Calculated properties

## La2In2Sn [C2/m]
r2SCAN results
density of states at the Fermi level: 0.17 per eV per atom

## Ca2Rh2O7 [Fd-3m]
r2SCAN results
density of states at the Fermi level: 0.47 per eV per atom

## AgGa2Al [R3m]
r2SCAN results
density of states at the Fermi level: 0.35 per eV per atom

## Sc5Ni4Zn [P4/mmm]
r2SCAN results
density of states at the Fermi level: 0.73 per eV per atom